H-covered Ge(111) surface, apart from the reacting sites, reaction Cl* + H* → HCl(g) (recombinative desorption) at two neighbouring top atoms (Ge-Cl and Ge-H), surface cell area 1.25 nm²; HSE06-D3(BJ)//r2SCAN+rVV10 (remark: not checked against measurements); reaction energy with products at infinite separation: 2.42 eV
Hf(NEt2)4 adsorbed on bare Mo(110), non-dissociative adsorption, θ = 0.65 nm⁻²; rev-vdW-DF2 (remark: the same calculation in r2SCAN+rVV10 missed its lab check); ΔE_ads (negative means binding): -2.61 eV
a-InGaZnO4 (low density, 5.24 g/cc), O atom (bonded to 3 In and 1 Ga at 1.83 to 2.61 Å), defect-free, melt-quenched sample 8; HSE06 on r2SCAN geometries (remark: such values missed their lab check; a learned potential made the glass); C_Q(¹⁷O): -2.80 MHz
acetylacetone (enol) adsorbed on bare α-MoO3(010), coverage 0.77 per nm², intact; r2SCAN+rVV10; ΔE_ads (negative means binding): -0.46 eV
polar orthorhombic (Pca21) HfO2 with Ti on 9.38% of the cation sites, stress-free, one quasi-random Hf29Ti3O64 cell; r2SCAN+rVV10 (remark: not checked against measurements); average high-frequency dielectric constant ε_∞: 4.93
clean tungsten (110) surface, reaction MoCl5 → MoCl4* + Cl* at a full inhibitor layer of diethyl sulfide (bound by Et2S → C2H5S* + C2H5*; 2.7 per nm²), less one molecule per cell,, 1.48 nm² supercell, gas pressure 10 Pa; transition-state theory on optB88-vdW//r2SCAN+rVV10 (remark: not checked against measurements; no saddle was found; the inhibitors move aside, over an unknown barrier; the product can fall back, so it assumes a further step that takes 1 s; the products lie above the transition state; with estimated vibrations); log10 of the site-normalised net rate (s⁻¹) at 250 °C, parallel reactions not considered: -4.4; log10 of the site-normalised net rate (s⁻¹) at 400 °C, parallel reactions not considered: -3.4; log10 of the site-normalised net rate (s⁻¹) at 550 °C, parallel reactions not considered: -2.8
InP, V_P defect, total spin moment of 0 μB in the +3 charge state and 1 μB in the +2 charge state; DD-r2SCAN (remark: one charge is never the lowest (negative U); such barriers missed their lab check, and real ones can be far lower); non-radiative electron-capture barrier by Marcus theory, starting from charge state +3: 0.16 eV; classical hole capture barrier at charge +2 from the configuration coordinate diagram: 0.01 eV; Marcus barrier for hole capture in charge state +2: 0.00 eV
Hf(NEt2)4 adsorbed on Ru(0001), with a full layer of H in fcc hollows, coverage 0.63 per nm², reacted: HfC16H41N4 (with H from the surface, unbound); rev-vdW-DF2 (remark: not checked against measurements; other products may be lower); adsorption energy of the reacted state relative to the gas-phase molecule (negative if exothermic): -1.41 eV
abstraction reaction IrCl3 + H → IrCl2 + HCl in the gas phase; r2SCAN-D4//ωB97X-D3(BJ) (remark: the same calculation in ωB97M-V missed its lab check on activation energies; the saddle lies below the separated products; strong spin-orbit coupling is left out); enthalpy change from separated reactants to the quartet-path TS at 298 K: -175.3 kJ/mol
TiN(111) terminated by a full O overlayer where the next N plane would sit, with one H per three O, reaction O-H* + RuCpEt(CO)2 → O-Ru(C5H5)(CO)2* + C2H6 (RuCpEt(CO)2 = dicarbonyl(cyclopentadienyl)(ethyl)ruthenium), 0.93 nm² surface unit cell; rev-vdW-DF2//r2SCAN+rVV10 (remark: r2SCAN+rVV10 missed its lab check on barriers); E_a from the adsorbed state: 2.46 eV; ΔE_TS (vs. separated reactants): 1.65 eV
HfO2:(Gd,Ta) in the polar Pca2₁ phase, on 3.12% and 3.12% of cation sites respectively, σ = 0, Hf30GdTaO64 SQS (one configuration), homogeneous P reversal through Pbcm, O anions traversing the metal planes; r2SCAN (remark: the same calculation in r2SCAN+rVV10 missed its lab check; real films switch at far lower fields); intrinsic coercive field from max. dE/dP along the path, forward switching: 19.1 MV/cm; intrinsic coercive field for backward switching, from the steepest slope of the energy path: 19.6 MV/cm
Al(CH3CH(CH2)CH3)2I/Al3Sc(111) (Al/Sc termination); optB88-vdW//rev-vdW-DF2 (remark: the same calculation in rev-vdW-DF2 missed its lab check on binding energies; an adsorbate has partly split; some starts fell apart, so it may be short-lived); harmonic free energy of adsorption at 10 Pa and 200 °C: -0.65 eV; harmonic free energy of adsorption at 10 Pa and 300 °C: -0.35 eV; harmonic free energy of adsorption at 10 Pa and 400 °C: -0.05 eV